Simulation summary

At the r2SCAN meta-GGA level, CaCu2SiSe4 [I222, orthorhombic] shows a formation energy of -0.78 eV per atom.
According to r2SCAN+rVV10, Ir substituting for Pt (site 2 of 4) in CaY3Pt8 [P3m1] (1 in 24) has a substitution energy of 0.67 eV.
According to r2SCAN meta-GGA, the Sr2CdAs2(100) surface [Cmc2_1, orthorhombic] (film 4.4 angstroms in thickness) has a computed band gap of 0.57 eV.
According to LDA+SOC, the lacunar spinel V4GeSe8(001) surface [F-43m, cubic] (film 5.0 angstroms in thickness) has a net magnetic moment of 0.21 μB per atom.
At the HSE06+D3 level, a 2D slab of ScSCl [Pmmn, orthorhombic] (layer count 3) shows a mean distance to the nearest neighbour of 2.521 Å, a height between the outermost atoms of 20.86 Å and a mean spacing of the layers of 7.674 Å.
At the r2SCAN meta-GGA level, aluminum sulfide [R-3, rhombohedral] shows a lattice constant a of 6.002 Å and a lattice constant c of 16.99 Å.
According to r2SCAN meta-GGA, the ordered In0.5Al1.5NAs(11-20) surface [P3m1, trigonal] (film 7.3 angstroms in thickness) has an electron affinity of 4.33 eV.
According to DFT-LDA, a neutral manganese-on-bismuth antisite defect (Mn_Bi) in CaMn2Bi2 [P-3m1, trigonal] (30-atom supercell) (remark: doubtful: the moment doesn't fit the electron count, so bands are partly filled on this k-mesh) has a net spin moment of the cell of 4.906 μB and a largest spin moment on one atom of 4.506 μB.
At the GGA-PBEsol level, a zinc dopant on a palladium site (Zn_Pd) (4-fold site) in La2Pd3IrSn4 [C222, orthorhombic] (1 out of 9) shows a substitution energy of 0.91 eV.
According to MACE-MPA-0 (machine-learned potential), B substituting for C (site 2 of 7) in TiHf5NbC7 [Cm] (1 in 21) has a substitution energy of 1.15 eV.
According to r2SCAN+SOC, Hf2FeSi2 [C2/m] has a density of states within about 0.4 eV of the Fermi level of 0.497 states/eV per atom.
At the GGA-PBEsol level, Co5Cu [P-6m2, hexagonal] shows a bulk modulus of 228 GPa.
According to EAM (force field), the FePt3Ni3(11-20) surface [R3m, rhombohedral] (film 4.0 angstroms in thickness) has a surface energy of 2.48 J/m².
According to r2SCAN meta-GGA, CaAuBi [R-3m] has a density of states within about 0.4 eV of the Fermi level of 0.164 states/eV per atom.
According to SOGGA, a tin dopant on a germanium site (Sn_Ge) in BaAl2Ge2 [I4/mmm, tetragonal] (1 out of 10) (remark: doubtful: it includes the strain energy of another functional's geometry) has a substitution energy of 0.39 eV.
At the r2SCAN+SOC level, Zr4Zn3Al [P4/mmm, tetragonal] shows a computed band gap of 0.00 eV.
At the PET-OMat-S (machine-learned potential) level, a neutral calcium-on-copper antisite defect (Ca_Cu) (5-fold site) in CaCu2P2 [P4/nmm, tetragonal] (30 atoms per supercell, pure elements as reference) (remark: doubtful: the cell, or its vacuum, may be too small for this result) shows a formation energy of 1.05 eV.
At the vdW-DF-cx level, a (110) slab of RuPtP (thickness ~8 Å, Ni replacing the outermost Pt atoms) shows a density of states within about 0.2 eV of the Fermi level of 0.604 states/eV per atom.
According to r2SCAN meta-GGA, the CaIr4Si2(001) surface [P4_2/mnm, tetragonal] (film 7.6 angstroms in thickness) has a work function of 4.60 eV.
According to HSE06 hybrid DFT, manganese(III) phosphate [Pnma, orthorhombic] (remark: not the ground state) has a computed gap between filled and empty levels of 1.993 eV and a largest spin moment on one atom of 3.770 μB.
At the HSE06 hybrid DFT level, the neutral titanium vacancy (V_Ti) (site 2 of 2) in ordered TiTa0.75Nb0.25C2 [P-1, triclinic] (32-atom supercell) shows a density of states within about 0.4 eV of the Fermi level of 0.185 states/eV per atom.
According to r2SCAN meta-GGA, a cadmium dopant on a zinc site (Cd_Zn) in Cr4ZnC2P [P-6m2, hexagonal] (1 out of 4) has a lattice constant a of 2.965 Å, a lattice constant c of 11.85 Å, a mean distance from the doped site to its 12 nearest neighbours of 2.890 Å and a change in volume per atom of 6.146 %.
According to MACE-MPA-0 (machine-learned potential), La3ScAs4Te4 [Pm, monoclinic] has a transverse speed of sound in a polycrystal of 2.180 km/s and an elastic Debye temperature of 239.4 K.
According to HISS, the ordered Mg0.5Zn0.5O(100) surface [P4/nmm, tetragonal] (film 4.5 angstroms in thickness) has an ionization potential of 5.50 eV.